Computed values

BPS3O (P1)
functional: GGA-PBEsol
cell volume per atom: 16.8 A^3/atom

tetragonal In5P4Sb (100) surface (#119), 6.4-Å-thick slab
functional: optB88-vdW
remark: doubtful: it includes the strain energy of another functional's geometry
surface formation energy: 0.68 J/m^2

cubic Li4Zn3CdP4 (#215)
functional: GGA-PBE
longitudinal acoustic velocity (polycrystalline average): 5.666 km s⁻¹
transverse elastic wave velocity in the polycrystal: 3.481 km s⁻¹
Debye temperature from elastic constants: 447.8 K

ZnCl2 (I-42d), (110) surface, 7.8 Å film
functional: GGA-PBEsol
IP: 7.65 eV

cubic Laves phase HfW2
functional: GGA-PBEsol
DOS near EF (about ±0.4 eV): 0.453 states/eV per atom

orthorhombic Ta2NbC3 (#71)
functional: r²SCAN
DOS near EF (about ±0.2 eV): 0.301 states/eV per atom

φ-AgIn2 (I4/mcm), (101) surface, 8.9 Å film
functional: GGA-PBE
remark: doubtful
DOS near EF (about ±0.2 eV): 0.353 states/eV per atom

hexagonal InGaSe2 (#187), Cd_{Ga}, 1 out of 8
functional: PBE+D3
ΔE_sub: 0.63 eV

ThPt2Si2 (P4/nmm), (100) surface, 8.5 Å film
functional: SevenNet-l3i5 (machine-learned potential)
surface formation energy: 1.21 J/m^2

monoclinic Ta2Nb2CN3 (#12)
functional: GGA-PBEsol
a-axis lattice constant: 12.11 Å
b: 2.983 Å
cell length c: 5.163 Å
volumetric mass density: 11.84 g/cm3
nearest-neighbor distance averaged over all atoms: 2.192 Å
cell angle beta (conventional cell): 115.2 degrees

zinc blende AlAs (110) surface, 18.1-Å-thick slab
functional: r²SCAN
IP: 5.63 eV
measured: AlAs (F-43m): ionisation energy = 6 eV

trigonal BaSb2O6 (11-20) surface (#162), 10.8-Å-thick slab
functional: GGA-PBE
CBM depth below vacuum: 4.76 eV

triclinic Bi3Sb3Se4Te5 (#1), I_{Se} (site 3 of 4), 1 out of 8
functional: SevenNet-0+D3(BJ) (machine-learned potential)
ΔE_sub: -0.24 eV

rhombohedral BiScSe2Te (#160)
functional: PBE+D3(BJ)
a-axis lattice constant: 4.040 Å
cell length c: 28.91 Å
volumetric mass density: 6.576 g/cm3
nearest-neighbor distance averaged over all atoms: 2.823 Å
mean interlayer distance: 9.636 Å

WSSe, Cl_{S} in a sheet, 1 out of 12
functional: GGA-PBE
a-axis lattice constant: 3.261 Å
out-of-plane distance between the outermost atoms: 3.332 Å
avg. dopant–NN distance (3 neighbors): 2.527 Å
per-atom area change ΔA/A0: 0.501 %

hexagonal PbS (10-10) surface (#186), 3.6-Å-thick slab
functional: LDA
remark: doubtful: it includes the strain energy of another functional's geometry
surface formation energy: 0.47 J/m^2